Au2Sn3Pb (space group P-4m2)
functional: HSE06
remark: doubtful: it includes the strain energy of another functional's geometry
energy relative to the ordered Pn-3m structure: -4.494 meV/atom